DFT results

We ran DFT (r2SCAN) on InCu2Y2 [Immm] (on the lattice of Y2Ir2In) and found that its nearest-neighbor distance averaged over all atoms is 2.729 angstrom and its mean distance between the copper site and the 10 closest atoms is 2.961 angstrom.

We ran DFT (r2SCAN) on TiLi2F6 [P-31m] (+2.25% shear strain between [0001] and [1-100]) and found that its nearest-neighbor distance averaged over all atoms is 1.901 angstrom, its shortest Li–neighbor distance in the first coordination shell is 1.978 angstrom and its d_max from Li to its first coordination shell is 2.042 angstrom.

We ran DFT (r2SCAN) on SnTi2 [I4/mmm] (+1.2% shear strain between [001] and [100]) and found that its nearest-neighbor distance averaged over all atoms is 2.855 angstrom, its shortest Sn–neighbor distance in the first coordination shell is 2.890 angstrom and its d_max from Sn to its first coordination shell is 2.993 angstrom.

We ran DFT (r2SCAN) on PbKCsF6 [P3m1] (-3% biaxial strain in the (0001) plane, other dimensions held) and found that its nearest-neighbor distance averaged over all atoms is 2.248 angstrom, its shortest F–neighbor distance in the first coordination shell is 2.068 angstrom and its d_max from F to its first coordination shell is 2.076 angstrom.

We ran DFT (r2SCAN) on Bi2Mg2Ca [P-3m1] (+1.5% biaxial strain in the (0001) plane, other dimensions held) and found that its nearest-neighbor distance averaged over all atoms is 3.031 angstrom, its shortest Bi–neighbor distance in the first coordination shell is 2.950 angstrom and its d_max from Bi to its first coordination shell is 3.354 angstrom.

We ran DFT (r2SCAN) on Mg2Ge2PBi3 [C2] (+4.5% shear strain between [001] and [010]) and found that its nearest-neighbor distance averaged over all atoms is 2.548 angstrom, its shortest Ge–neighbor distance in the first coordination shell is 2.358 angstrom and its d_max from Ge to its first coordination shell is 2.371 angstrom.

When Al2MgO4 [Imma] (on the lattice of MgGa2O4) is calculated with DFT (r2SCAN), the nearest-neighbor distance averaged over all atoms is 1.891 angstrom and the average distance from the Al site to its first coordination shell is 1.931 angstrom.

When W2ZrTa3 [P4/mmm] (on the lattice of Ta3NbW2) is calculated with DFT (r2SCAN), the nearest-neighbor distance averaged over all atoms is 2.772 angstrom and the mean distance between the zirconium site and the 8 closest atoms is 2.943 angstrom.